Simulation summary

Ag2Cr2SiS6 [C2/m], (010) surface, 15.4 Å film by MS1 (remark: not the ground state) -> maximum atom-resolved spin moment 2.937 Bohr magnetons
rhombohedral AsCuFeO6Sb [R3] by EV93 -> maximum atom-resolved spin moment 1.877 Bohr magnetons
trigonal ILaNiO6(11-20) [P312], 10.4 Å film by HSE12s -> maximum atom-resolved spin moment 1.146 Bohr magnetons
monoclinic copper(II) tetracyanidoborate [C2/m], 2D sheet, 1 layer by PBEsol+D3 -> maximum atom-resolved spin moment 0.657 Bohr magnetons